{"formula": "bare amorphous HfO2 surface", "case": "tetrakis(tert-butoxo)hafnium adsorbed, 1.19 nm² supercell", "xc": "transition-state theory on optB88-vdW//r2SCAN+rVV10", "remark": "not checked against measurements; crowded by its periodic images; one patch of a glass that a learned potential made", "Arrhenius E_des for intact molecular desorption at 250 °C [eV]": 3.55, "150 °C rate constant for desorption as the intact molecule, as log10(k/s⁻¹)": -18.5, "250 °C rate constant for desorption as the intact molecule, as log10(k/s⁻¹)": -10.4, "350 °C rate constant for desorption as the intact molecule, as log10(k/s⁻¹)": -4.9, "450 °C rate constant for desorption as the intact molecule, as log10(k/s⁻¹)": -1.0}